Task: estimate the harmonic transition-state theory on optB88-vdW//rev-vdW-DF2 result for RuO₂* → RuO* + O* on Al/Ru-terminated RuAl(110) (remark: the same calculation in rev-vdW-DF2 missed its lab check on barriers).
Answer: decadic logarithm of the forward rate coefficient in s⁻¹ at 200 °C 9.9, decadic logarithm of the forward rate coefficient in s⁻¹ at 300 °C 10.5, decadic logarithm of the forward rate coefficient in s⁻¹ at 400 °C 10.9, log10 kb (s⁻¹ per site, unit coverages) at 300 °C 8.5 and log10 of the reactive uptake coefficient per gas-surface collision at T = 300 °C 0.0

Q: What does harmonic transition-state theory on r2SCAN+rVV10//rev-vdW-DF2 give for the reaction Ru(dmbd)(CO)3* → Ru(CH3C(CH2)C(CH2)CH2)(CO)3* + H* on Ru(10-15) precovered with 11.8 H per nm² (1.69 nm² cell, dmbd: 2,3-dimethylbutadiene) (remark: the same calculation in rev-vdW-DF2 missed its lab check on clean surfaces' barriers; an adsorbed state may be short-lived; it may split as it lands; may be too fast, as any rise to the separated fragments isn't counted)?
A: The decadic logarithm of the forward rate coefficient in s⁻¹ at 200 °C is -3.6, the decadic logarithm of the forward rate coefficient in s⁻¹ at 300 °C is -0.9 and the decadic logarithm of the forward rate coefficient in s⁻¹ at 400 °C is 1.0.

Task: estimate the harmonic transition-state theory on r2SCAN+rVV10//rev-vdW-DF2 result for the reaction Al(iPr-amd)Cl2* → Al(iPr-amd)Cl* + Cl* on Al/Cu-terminated θ-CuAl2(101) (iPr-amd: N,N'-diisopropylacetamidinate) (remark: the same calculation in rev-vdW-DF2 missed its lab check on barriers).
Answer: decadic logarithm of the forward rate coefficient in s⁻¹ at 200 °C 12.3, decadic logarithm of the forward rate coefficient in s⁻¹ at 300 °C 12.4, decadic logarithm of the forward rate coefficient in s⁻¹ at 400 °C 12.4, log10 kb (s⁻¹ per site, unit coverages) at 300 °C 8.0 and log10 of the reactive uptake coefficient per gas-surface collision at T = 300 °C 0.0

Task: estimate the harmonic transition-state theory on r2SCAN+rVV10//rev-vdW-DF2 result for the reaction Pt(CH3)3(Cp)* + O* → Pt(CH2)(CH3)2(Cp)* + OH* on Pt(111) (remark: the same calculation in rev-vdW-DF2 missed its lab check on barriers).
Answer: base-10 logarithm of the per-site forward rate constant in s⁻¹ at 200 °C and unit coverages -2.8, base-10 logarithm of the per-site forward rate constant in s⁻¹ at 300 °C and unit coverages -0.2 and base-10 logarithm of the per-site forward rate constant in s⁻¹ at 400 °C and unit coverages 1.7